First-principles data

Zn<sub>4</sub>TeSe<sub>3</sub> (P-43m), neutral Te<sub>Se</sub>, 32-atom cell, μ<sub>i</sub> = μ<sub>i</sub>(pure element)
functional: DFT-PBE
formation energy E<sub>f</sub>: 0.55 eV

In<sub>3</sub>PAsSb(100) surface (Imm2), 8.7 Å thick film
functional: DFT-HSE06
theoretical bandgap energy: 1.27 eV